Computed values

compound; space group; system; theory; result; experiment
L12 Rh3Ta; -; -; r²SCAN; "modulus of rigidity (G) 166 GPa; Young's modulus 417 GPa"; -
ordered K0.25Na0.75Mg0.875Zn0.125H3; R-3; -; r²SCAN; magnetic moment 0.00 μ_B/atom; -
GaZn3Mg8Se12; Cm; -; HSEsol; formation energy per atom -1.16 eV atom⁻¹; -
Gd2Si2O7; P21/c; -; r²SCAN; "modulus of rigidity (G) 54 GPa; Young's modulus 139 GPa"; -
Rb2NiTeO6; P-3m1; -; r²SCAN+U; bulk elastic modulus 40 GPa; -
Ti2NaN3; P-3m1; -; r²SCAN; "modulus of rigidity (G) 109 GPa; Young's modulus 268 GPa"; -
Al2ZnGeAs4; Cmc2_1; -; r²SCAN; decomposition energy ΔEd (compound minus competing phases) 27 meV/atom; -
NiTe3; C2/m; -; r²SCAN+rVV10; bulk elastic modulus 68 GPa; -
ThTeSe; P-62m; -; r²SCAN+rVV10; "density ρ 8.71 g cm⁻³; decomposition energy ΔEd (compound minus competing phases) 30 meV/atom; E_coh 5.64 eV atom⁻¹"; -
AgFeCl3; R-3; -; r²SCAN; formation energy per atom -0.90 eV atom⁻¹; -
IrGa5Si3O15; P-1; -; HSE; "theoretical minimum direct band gap 3.34 eV; theoretical Eg^SOC 3.13 eV; density ρ 5.19 g cm⁻³; decomposition energy ΔEd (compound minus competing phases) 46 meV/atom"; -
GaSbO4; Pnc2; -; G0W0@r²SCAN; bandgap calculated with G0W0 3.84 eV; -
Be4ZnPoTe4; R3m; -; r²SCAN+rVV10; volume per atom 24.1 Å^3/atom; -
MoMgCa2O6; P2_1/c; -; r²SCAN; formation energy per atom -2.91 eV atom⁻¹; -
Bi9Te13; Cm; -; r²SCAN+rVV10; magnetic moment 0.00 μ_B/atom; -
Re5WNb2N12; P321; without spin polarization; r²SCAN; volume per atom 11.3 Å^3/atom; -
GdGaAl22Ge6O48; P1; -; r²SCAN; Young's modulus 260 GPa; -
Tl2S; P31m; -; r²SCAN; "density ρ 7.96 g cm⁻³; decomposition energy ΔEd (compound minus competing phases) -101 meV/atom; E_coh 2.81 eV atom⁻¹"; Tl2S (R-3): density 8 g/cm³ (specific gravity), cohesive energy 2.52 eV per atom (heats of formation)
CaBaNI(10-11) surface; R3m; -; r²SCAN; E_surf 0.32 J m⁻²; -
Re2BC; P-3m1; -; GGA-PBEsol; magnetic moment 0.00 μ_B/atom; -
wurtz-stannite CdLi2SiS4; -; -; r²SCAN; magnetic moment 0.00 μ_B/atom; -
BiNbO4; C2/c; -; G0W0 with spin-orbit coupling; theoretical Eg 3.66 eV; BiNbO4 (phase not stated): band gap 2.6 eV
Ti4Cu3LaO12; Im-3; -; r²SCAN+U; "modulus of rigidity (G) 109 GPa; Young's modulus 280 GPa"; -
GaNiLa; P2_1/c; -; r²SCAN; magnetic moment 0.00 μ_B/atom; -